DFT results

formula & symmetry & case & method & result \\
\hline
BaGeO$_{3}$ & R$\bar{3}$ & +1% (11$\bar{2}$0) biaxial strain, out-of-plane dimension fixed & r²SCAN & static dielectric constant ε$_{0}$ 15.3 \\
Li$_{2}$TaNbO$_{6}$ & Imm2 & - & MACE-MPA-0 (machine-learned potential) & formation energy from the elements -2.68 eV atom⁻¹ \\